We ran r2SCAN+rVV10 on a C atom (bonded to 3 H and N; one of 2 alike) of intact adsorbed SiMe3(NMe2) on HfO2(001) (monoclinic, fluorinated, bridging F: 7.6 nm⁻²) (adsorbed at a surface density of 0.95 × 10¹⁴ per cm²) (remark: one of several forms of this termination; the surface is metastable, as it has a lower form) and found that its shortest C-H bond distance is 1.09 Å, its maximum C–H bond length is 1.10 Å, its d_C-N is 1.49 Å and its z coordinate relative to the highest non-hydrogen atom of the slab without adsorbate is 1.9 Å.